{"compound": "SrS3", "space_group": "Aea2, No. 41", "system": "+2.4% biaxial strain in the (001) plane, other dimensions held", "method": "vdW-DF3-opt1", "calculated E_g [eV]": 1.1}
{"compound": "SrCaFeGeO6", "space_group": "F-43m, No. 216", "method": "HSE06", "calculated E_g [eV]": 0.0}
{"compound": "CV2", "space_group": "P-3m1, No. 164", "system": "+1.2% uniaxial strain along [0001]", "measured": "unstrained VC0.5 (alloy, orthorhombic, Pbcn): band gap = 0 eV (a metal, no gap)", "method": "HISS", "calculated E_g [eV]": 0.0}
{"compound": "AgCuHgZrS4", "space_group": "I-4", "method": "PBEsol", "calculated E_g [eV]": 0.6}
{"compound": "Pb4Sn3Se7", "space_group": "R3m, No. 160", "method": "MS0", "remark": "doubtful: the gap is so narrow that the bands may be crossed or inverted", "calculated E_g [eV]": 0.1}
{"compound": "SeOCl2", "space_group": "P21/m, No. 11", "method": "HSE12", "calculated E_g [eV]": 4.8}
{"compound": "Hf9Pd11", "space_group": "I4/m, No. 87", "method": "HISS", "calculated E_g [eV]": 0.0}
{"compound": "NbCo2", "space_group": "P63/mmc, No. 194", "measured": "NbCo2 (MgCu2 type, Fd-3m): band gap = 0 eV (a metal, no gap)", "method": "HSE06", "calculated E_g [eV]": 0.0}